Simulation summary

* Mo(110)(2×1)-O at half-monolayer coverage, threefold-hollow sites, one impact of a neutral 50 eV Ar atom, incident at 75° from the normal, on a line that passes 1.77 Å from O 1.1 Å above the top and 0.94 Å from O 1.1 Å above the top, slab at 0 K: r²SCAN molecular dynamics (remark: not checked against measurements; one trajectory, not a mean) kinetic energy of the reflected Ar 43.69 eV, share of its energy that the reflected Ar keeps 87.4 %, exit angle of the reflected Ar (from the normal) 77 degrees, scattering angle of the reflected Ar (from its incident direction) 28 degrees